Simulation summary

SnCGeSi<sub>5</sub> (space group Pmm2, #25), [001]–[010] shear strain: +4.5% by PET-MAD-S 1.6 (machine-learned potential) => lowest optical phonon at the zone centre (negative if imaginary) 79.98 cm⁻¹
Ba4SSe3 (space group R-3m) by PET-MAD-S 1.6 (machine-learned potential) => elastic constant C44 30.85 GPa, Poisson's ratio (Hill average) 0.247, longitudinal speed of sound in a polycrystal 3.938 km/s, transverse speed of sound in a polycrystal 2.283 km/s, elastic Debye temperature 229.2 K
Pb<sub>4</sub>Se<sub>2</sub>TeS (space group Cm, #8) by LDA => volume 28 Å³/atom
Li<sub>4</sub>CuNBr<sub>2</sub> (space group Immm, #71) by GGA-PBEsol => energy of formation -1.0 eV/atom
scandium lead tantalum oxide ScPb<sub>2</sub>TaO<sub>6</sub> (space group Amm2, #38) by GGA-PBEsol => calculated band gap 2.8 eV
Rb2MgCdF6 (space group Fm-3m), +1.5% biaxial strain in the (001) plane by SevenNet-l3i5 (machine-learned potential) => volume 16 Å³/atom
K-Pb-Bi compound K<sub>2</sub>PbBi<sub>2</sub> (space group Ibam, #72) by GGA-PBEsol => density of states within about 0.4 eV of the Fermi level 0.563 states/eV per atom, highest zone-centre vibration of the computed cell 129.3 cm⁻¹
calcium iridium oxide CaIr<sub>2</sub>O<sub>6</sub> (space group P-31m, #162) by MS-B86bl (remark: doubtful) => volume 13 Å³/atom